First-principles data

Within LDA, ZrSi<sub>2</sub>O<sub>6</sub> (space group No. 162) is found to have a calculated E<sub>g</sub>^dir of 4.006 eV. NiZnTe (space group P4/nmm) was studied in HSE06, where its elastic stiffness constant C<sub>33</sub> equals 164.5 GPa, its elastic stiffness constant C<sub>44</sub> equals 32.50 GPa, its Poisson's ratio from the Hill-averaged bulk and shear moduli equals 0.365, its longitudinal sound speed in the polycrystalline material equals 3.943 km s⁻¹, its polycrystalline transverse sound velocity equals 1.820 km s⁻¹ and its Debye temperature (elastic) equals 235.8 K.